DFT results

r2SCAN on HSE06 geometries predicts that Ti_i in Si (charge 0, spin 1, about C3v symmetry, nucleus: Si with 4 Si at 2.35 to 2.42 Å and 1 Ti at 2.75 Å, 2.75 Å from the atom with the most spin, mean of 3 alike) (remark: the ground state is unsure; the isotropic part lacks core polarization) has an isotropic part of the ²⁹Si hyperfine tensor of -3.38 MHz and a ²⁹Si anisotropic hyperfine parameter b (with A∥ = a + 2b) of -5.40 MHz. RPBE//r2SCAN+rVV10 gives the etch step (*Ge)(*GeF)2GeF + MeOH(g) → (*Ge)(*GeF)2Ge(OCH3) + HF(g) (MeOH replacing F) on Ge(110) capped by a monolayer of F, one on each topmost Ge (in-plane supercell area: 1.36 nm2) (remark: r2SCAN+rVV10 missed its lab check on barriers) an E_a from the adsorbed state of 0.64 eV, a transition-state energy vs. reactants at infinite separation of 0.52 eV, a barrier for the reverse step, starting from the adsorbed products of 0.22 eV and a max_(i<j) (E_j − E_i) along the reaction path, including desorption of 0.64 eV. r2SCAN predicts that an O atom (bonded to 3 Ga and 1 Zn; 3.41 Å from the defect) at an O vacancy holding one H (charge +1; as H on metal; the missing O was bonded to 2 Ga and 2 Zn; nearest metals Ga at 1.7 Å, Ga at 2.2 Å, Zn at 2.5 Å, Zn at 2.5 Å and Zn at 2.9 Å) in amorphous Ga-Zn oxide (Ga:Zn = 2:1) (remark: such values missed their lab check; a learned potential made the glass) has a ¹⁷O quadrupole coupling C_Q (eQV_zz/h) of -1.58 MHz and a η (EFG) of 0.75. PBE0-D3(BJ)//ωB97X-D3(BJ) predicts that the insertion reaction CoCl2 + SiF2 → Co(SiClF2)Cl in the gas phase (remark: the same calculation in ωB97M-V missed its lab check on activation energies) has an enthalpy of TS 2 of 2 at 298 K relative to the separated reactants, quartet surface of -100.0 kJ mol⁻¹. r2SCAN ΔSCF gives the nearest metal to an H on metal at an O vacancy holding one H (charge -1; with two electrons trapped on metals) in amorphous indium gallium oxide with an atomic In:Ga ratio of 1:1 (remark: not checked against measurements; a learned potential made the glass; without the cell's charged background, about 0.2 eV higher per unit of positive charge; most sites may ionize in a larger cell; some sites aren't minima in HSE06; most sites are probably less stable than at charge +1) an In 3d binding energy minus its mean value in the defect-free film (averaged over 12 In sites) of -0.22 eV, a minimum In 3d core-level binding-energy shift over 12 In sites (relative to the In mean in the defect-free film) of -0.74 eV, an E_b(In 3d, highest of 12 In sites) − E_b(In 3d, defect-free film mean) of 0.02 eV, an In 3d core-level binding energy shift relative to the In average in the defect-free film, averaged over the 9 sites bonded to 4 O and 1 H of -0.19 eV and an In 3d core-level binding energy shift relative to the In average in the defect-free film, averaged over the 3 sites bonded to 5 O and 1 H of -0.30 eV. HSE06 on r2SCAN geometries predicts that a Zn atom (bonded to 5 O; to 4 O without the defect; 3.31 Å from the defect) at interstitial H (charge -1; as a hydroxyl; nearest metals Zn at 2.5 Å, Zn at 2.6 Å, Zn at 2.6 Å, Zn at 2.7 Å and In at 2.7 Å) in amorphous In-Zn oxide (In:Zn = 1:5) (remark: such values missed their lab check; a learned potential made the glass; it may ionize in a larger cell; metals trap two of the electrons, and in HSE06 such forms are almost never as stable as charge +1; includes a lasting rearrangement of the glass) has a ⁶⁷Zn quadrupole coupling C_Q (eQV_zz/h) of -18.7 MHz. r2SCAN gives C_i–H_i in cubic diamond (C) (charge 0, Cs symmetry, local vibrational mode: the 4th highest of 7, a bend or wag of H across its bond to C) a vibrational frequency in the harmonic approximation of 1749 cm^-1. rev-vdW-DF2 on r2SCAN+rVV10 geometries gives one Re atom on free-standing monolayer 1H-WSe2 with O in place of one Se of the upper face (remark: not checked against measurements; a trap on the path costs more to leave; leaving the opening costs more) an activation energy for passing through the sheet from above, starting from the landing site of 0.25 eV and a crossing barrier from the lower face to the upper face, with the landed adatom as initial state of 1.39 eV. rev-vdW-DF2 gives an ordered monolayer of the phosphonic acid C18H39O3P (R-PO(OH)2 → RPO3H* + ½ H2, R = octadecyl) on clean Al(111) (4.15 molecules/nm², 2 per cell) a number of gauche defects in the chains of 0 per cell, an avg. no. of bonds to substrate of 2 per molecule and a mean O_ads–Al_surf bond length of 1.96 angstrom. DD-PBE0 on HSE06 geometries predicts that Te_O in monoclinic ZrO2 [P21/c] (charge +1, spin 1/2, on the O site with 3 Zr at a mean 2.09 Å, about C1 symmetry, nucleus: Zr with 6 O at 2.04 to 2.31 Å and 1 Te at 2.71 Å, 2.71 Å from the atom with the most spin) (remark: this charge is never the stable one; the isotropic part lacks core polarization) has a ⁹¹Zr anisotropic hyperfine coupling constant b (A∥ = a + 2b) of -13.8 MHz. r2SCAN+rVV10 gives the short-circuited TiN(111)/wz-Al0.67Sc0.33N(0001)/TiN(111) heterostructure with each electrode terminated by its Ti plane (8 cation planes thick, ordered alloy with zigzag chains of the rarer cation, rock-salt TiN strained to fit the film, abrupt single-domain model, polarized from bottom to top, with one added H atom in the top electrode, one per 55 Å², neutral cell, planes counted from the interface that the polarization points away from) (remark: not checked against measurements; the electrode is strained by up to 5.6%) a DOS at the Fermi level in cation layer 1 of 0.059 per eV per cation, a DOS at the Fermi level in cation layer 2 of 0.0069 per eV per cation, a DOS at the Fermi level in cation layer 3 of 0.00075 per eV per cation, a DOS at the Fermi level in cation layer 4 of 0.00010 per eV per cation, a DOS at the Fermi level in cation layer 5 of 0.00017 per eV per cation and a DOS at the Fermi level in cation layer 6 of 0.00081 per eV per cation. HSE06 predicts that N_O–V_Mg in MgO (charge +1, spin 1, about Cs symmetry, nucleus: Mg with 5 O at 1.94 to 2.16 Å and 1 N at 2.17 Å, 2.17 Å from the atom with the most spin) (remark: the isotropic part lacks core polarization) has a ²⁵Mg A-tensor eigenvalue closest to zero of 0.05 MHz, a magnesium-25 hyperfine interaction along the principal axis of second-strongest coupling of 1.47 MHz and a largest-magnitude ²⁵Mg A-tensor eigenvalue of 1.74 MHz. r2SCAN gives a Zn atom (bonded to 3 O; to 4 O without the defect; 2.49 Å from the defect) at an O vacancy holding one H (charge +1; as H on metal; the missing O was bonded to 5 Zn; nearest metals Zn at 1.9 Å, Zn at 2.0 Å, Zn at 2.1 Å, Zn at 2.4 Å and Zn at 2.5 Å) in amorphous In-Zn oxide (In:Zn = 1:2) (remark: such values missed their lab check; a learned potential made the glass) a ⁶⁷Zn quadrupole coupling C_Q (eQV_zz/h) of 53.8 MHz and a η (EFG) of 0.43. PBEsol ΔSCF on r2SCAN+rVV10 geometries predicts that a C atom (in C2H3O2; bonded to 3 H and C) of reacted acetic acid (split into C2H3O2 (on Hf) and H (on O)) on HfO2 (amorphous, bare surface) (adsorption density 0.84 nm⁻²) (remark: not checked against measurements; one small patch, and a learned potential made the glass; other products may be lower) has a BE(C 1s) − BE(C 1s, C bonded to 3 H and C in AcOH gas) of -1.03 eV. r2SCAN gives Zn on Nb's site in NbSi2 [P6222] (rich limits set by the pure elements or spontaneous vacancies, ignoring other compounds) (remark: not checked against measurements) a solution energy of Zn under Nb-rich conditions, relative to bulk Zn of 3.97 eV and a solution energy of Zn under Si-rich conditions, relative to bulk Zn of 2.36 eV. ωB97M-V/SMD//B3LYP-D4 gives the first intermediate in the aqueous cleavage of the In-As bond of In(OH)2(H2O)-AsH2 (a cluster model of InAs) by HF (no further explicit waters, etchant at 1 mol/L, a path on which the metal first binds the new group; at this point: with the bond whole and no new group other than water on the metal) a Wiberg bond index (WBI) for the In-As bond to the departing group of 0.62, an intrinsic atomic orbital partial charge on the central indium atom of 1.50 e and an IAO partial charge of the leaving arsenic atom of 0.34 e.